compound & space group & theory & result \\
\hline
C32H22Cl2N2O4Pd & P-1 & r2SCAN+rVV10 & me* at 7° from [011] 1.6 m_e; me* at 12° from [01−1] 7.5 m_e; conduction-band effective mass 3° off the bc-plane normal 29 m_e \\
Mg6InGa5 & Immm & r²SCAN & mean atoms-in-molecules (AIM) charge on Mg 1.50 e; mean atoms-in-molecules (AIM) charge on In -1.33 e; mean atoms-in-molecules (AIM) charge on Ga -1.54 e \\
TlMnCrCl6 & No. 149 & r2SCAN+U+rVV10 & Nv at 300 K 4.8e+19 cm⁻³; energy separation to the next valence band of the same spin 0.36 eV; energy distance to the opposite-spin VBM 0.50 eV \\
Sr2Ag2Au4Al & I4/mmm & r²SCAN & crystal density 9.93 g/cm3 \\
SmPoCl & No. 129 & r2SCAN+rVV10 & splitting of the top two valence bands 0.00 eV \\
C14H26N4 & P-1 & HSE & computed direct gap Eg^dir 3.49 eV; computed energy gap including spin-orbit interaction 3.37 eV \\
(H3O)C2O2Cl3·5H2O & P-1 & r2SCAN+rVV10 & number of 2p electrons per carbon atom in filled states 2.0; centroid of the occupied C 2p PDOS (E_VBM = 0) -5.69 eV; number of 1s electrons per hydrogen atom in filled states 0.4; centroid of the occupied H 1s PDOS (E_VBM = 0) -6.70 eV; number of 2p electrons per oxygen atom in filled states 4.9; centroid of the occupied O 2p PDOS (E_VBM = 0) -3.32 eV \\
Ca2NiAuN & No. 123 & r²SCAN & log-log slope of magnetic moment versus volume 0.76; hydrostatic bulk modulus 80.5 GPa \\